compound & case & theory & remark & energy change from the stoichiometric interface (relative to O2 and N2 at 0 K, uncorrected) [eV per O replaced] \\
\hline
polar Pca2_1 Hf$_{0.5}$Zr$_{0.5}$O$_{2}$(111) slab between the (0001) faces of two ruthenium electrodes shorted together & 6 cation planes thick, ordered alloy, hcp Ru strained to fit the film, abrupt single-domain model, polarization counted from cubic fluorite, with 1/2 O removed and 1/2 N added for each outermost cation at its top interface, polarized toward the top interface & RPBE on r2SCAN+rVV10 geometries & not checked against measurements; includes any change in the interface's reconstruction & 2.00 \\
a shorted capacitor of polar (Pca21) Hf0.5Zr0.5O2 (001) between W(110) electrodes & 8 cation planes thick, ordered alloy, bcc W strained to fit the film, abrupt single-domain model, polarization counted from cubic fluorite, with 1/2 O removed and 1/2 N added for each outermost cation at its top interface, polarized away from the top interface & RPBE on r2SCAN+rVV10 geometries & not checked against measurements; includes any change in the interface's reconstruction & 1.86 \\